First-principles data

DFT-HSE06 run on luzonite Ga0.75Al0.25As (space group #215), substitutional O impurity at the As site, chemically ordered alloy finished: d_min(O–Al), q = +1 = 1.85 Å, O off-site displacement, q = +1 = 0.49 Å, d_min(O–Al), q = -1 = 1.73 Å, O off-site displacement, q = -1 = 0.93 Å